Al on Hf's site next to interstitial Li in monoclinic HfO2 [P21/c] was studied in HSE06, where its binding energy (positive if they attract) (Al_Hf(0) + Li_i(+1) → Al_Hf–Li_i(+1)) equals 0.95 eV and its binding energy (positive if they attract) (Al_Hf(-1) + Li_i(+1) → Al_Hf–Li_i(0)) equals 1.16 eV.